Simulation summary

Calculations on a Fe_i center in gallium mononitride (GaN) (charge +3, spin 5/2, about C3v symmetry, nucleus: Ga with 4 N at 1.93 to 2.02 Å, 4.21 Å from the atom with the most spin, mean of 3 alike) with DFT-HSE06 (remark: the isotropic part lacks core polarization) yield a smallest-magnitude principal value of the ⁶⁹Ga hyperfine tensor of -0.04 MHz, a middle principal value of A(⁶⁹Ga) by magnitude of 0.12 MHz and a ⁶⁹Ga principal hyperfine coupling constant (largest in magnitude) of 2.25 MHz.

With DFT-HSE06, we obtain for a vacancy of Ga in beta-Ga2O3 (space group C2/m) (charge +2, spin 3/2, on the Ga site with 4 O at a mean 1.84 Å, about C1 symmetry, nucleus: Ga with 6 O at 1.92 to 2.09 Å, 2.0 Å from the atom with the most spin) (remark: a lower, rearranged state exists; the state is in doubt; the ground state is unsure; the isotropic part lacks core polarization) a smallest-magnitude principal value of the ⁶⁹Ga hyperfine tensor of -25.4 MHz, a middle principal value of A(⁶⁹Ga) by magnitude of -25.5 MHz and a ⁶⁹Ga principal hyperfine coupling constant (largest in magnitude) of -26.3 MHz.

With DFT-HSE06, we obtain for the (V_Zn–W_In) defect complex in indium gallium zinc oxide (InGaZnO4) (space group P2/m, No. 10) (Ga and Zn ordered in rows, charge +2, spin 1/2, on the In site with 6 O at a mean 2.19 Å, about C1 symmetry, nucleus: Ga with 5 O at 1.87 to 2.18 Å, 1.87 Å from the atom with the most spin) (remark: not fully relaxed; the isotropic part lacks core polarization) a smallest-magnitude principal value of the ⁶⁹Ga hyperfine tensor of -101 MHz, a middle principal value of A(⁶⁹Ga) by magnitude of -102 MHz and a ⁶⁹Ga principal hyperfine coupling constant (largest in magnitude) of -104 MHz.

With DFT-HSE06, we obtain for a V_P center in gallium monophosphide (GaP) (charge 0, spin 1/2, about Cs symmetry, nucleus: Ga with 3 P at 2.35 to 2.41 Å, with the most spin, mean of 2 alike) (remark: this charge is never the stable one; the isotropic part lacks core polarization) a smallest-magnitude principal value of the ⁶⁹Ga hyperfine tensor of 592 MHz, a middle principal value of A(⁶⁹Ga) by magnitude of 598 MHz and a ⁶⁹Ga principal hyperfine coupling constant (largest in magnitude) of 693 MHz.